Computed values

Crystal  Space group  Case  Method  Mean atomic volume [A^3/atom]
LuCu₂Li  Fm-3m, #225  -  PBE+D3(BJ)  16.1
NiAgAl₃  P3m1, #156  (0001) biaxial strain, ε = +1.2%  DFT (PBE)  16.2
ordered Si₀.₅Ge₀.₅  C2/m, #12  -  DFT-LDA  20.9
Nb₄BPTe₂  P-3m1, #164  -  DFT (PBE)  18.2